First-principles data

Q: What does transition-state theory on optB88-vdW//r²SCAN+rVV10 give for the reaction HfCp2Me2 → C12H15Hf* + H* (by C-H scission; HfCp2Me2 = bis(cyclopentadienyl)dimethylhafnium) at a full inhibitor layer of pyridine (bound by pyridine → pyridine*; 2.5 per nm²), less one molecule per cell, on bare Ru(0001) surface (cell footprint 1.57 nm², gas pressure set to 10 Pa) (remark: not checked against measurements; with estimated vibrations)?
A: The log10 of the net rate per site in s⁻¹, ignoring competing reactions (150 °C) is 4.1, the log10 of the net rate per site in s⁻¹, ignoring competing reactions (250 °C) is 4.1 and the log10 of the net rate per site in s⁻¹, ignoring competing reactions (350 °C) is 4.0.

Task: estimate the transition-state theory on optB88-vdW//r²SCAN+rVV10 result for the reaction Mo(CO)6 → Mo(CO)5* + CO at a full inhibitor layer of ethanethiol (bound by EtSH + OH* → C2H5S* + H2O; 4.5 per nm²) on amorphous Al2O3 film surface with an areal OH density of 7.2/nm² (cell footprint 1.11 nm², gas pressure set to 10 Pa) (remark: not checked against measurements; from a constrained structure, not a true saddle; one patch of a glass that a learned potential made; the slab has a lower form; with estimated vibrations).
Answer: log10 of the net rate per site in s⁻¹, ignoring competing reactions (150 °C) -26.2, log10 of the net rate per site in s⁻¹, ignoring competing reactions (250 °C) -21.1 and log10 of the net rate per site in s⁻¹, ignoring competing reactions (350 °C) -17.7